{"compound": "L12-ordered Fe₃Pt (111) surface", "system": "6.4-Å-thick slab", "method": "DFT-PBE", "DOS within ~0.2 eV of EF [states/eV per atom]": 1.277, "degree of spin polarisation around EF [%]": -63.92, "largest local magnetic moment (spin contribution) [μB]": 2.840}
{"compound": "VMoC (100) surface", "space_group": "I4̄m2", "system": "6.2-Å-thick slab", "method": "DFT-r2SCAN", "DOS within ~0.2 eV of EF [states/eV per atom]": 0.842}
{"compound": "TaW₂MoSe₈", "space_group": "Pmm2", "system": "neutral selenium vacancy (site 3 of 4), cell size N_atoms = 24", "method": "r²SCAN+rVV10", "mean radial shift ⟨Δr⟩ of the defect's first neighbours (negative if inward) [angstrom]": -0.133, "displacement d_max of the most displaced host atom [angstrom]": 0.171}
{"compound": "t-HfO₂ (100) surface", "system": "5.4-Å-thick slab", "method": "DFT-PBE", "z_max − z_min of the slab's atomic positions [angstrom]": 3.826}
{"compound": "AlN", "space_group": "P6̄m2", "method": "DFT (LDA)", "remark": "doubtful: it relaxed to a cell whose proportions differ from the given one's by over 8%", "calculated electronic band gap [eV]": 1.87, "measured": "AlN (wurtzite, P63mc): band gap 6.2 eV (298 K)"}
{"compound": "Na3Ag2Cl5", "space_group": "Immm", "system": "neutral Ag vacancy, 30-atom cell", "method": "PBE+D3", "largest local magnetic moment (spin contribution) [μB]": 0.119}
{"compound": "InGaSeTe", "space_group": "R3m", "method": "PBE+D3(BJ)", "calculated lowest direct bandgap [eV]": 0.361}
{"compound": "InGaPSb", "space_group": "R3m", "system": "(11-20) surface, 4.3 Å film", "method": "DFT (LDA)", "valence band maximum below the vacuum level [eV]": 5.30}
{"compound": "HfSiC2", "space_group": "P3m1", "system": "(11-20) surface, 5.0 Å film", "method": "DFT-r2SCAN", "valence band maximum below the vacuum level [eV]": 3.71}
{"compound": "Ti3MnO8", "space_group": "P63mc", "system": "Ta substituting for Ti, 1 in 6", "method": "DFT-PBEsol", "total spin magnetic moment of the cell [μB]": 7, "largest local magnetic moment (spin contribution) [μB]": 3.482}
{"compound": "MnP-type CrP (001) surface", "space_group": "Pnma", "system": "5.9-Å-thick slab", "method": "DFT-r2SCAN", "remark": "doubtful: it includes the strain energy of another functional's geometry", "surface formation energy [J/m2]": 2.44}
{"compound": "Ti₂CoNi₃Si₆", "space_group": "Amm2", "system": "neutral nickel-on-silicon antisite (next to 2 Co, 2 Ni, 4 Si and 2 Ti), supercell size: 24 atoms, reference: pure elements", "method": "DFT-PBEsol", "formation enthalpy [eV]": 1.33}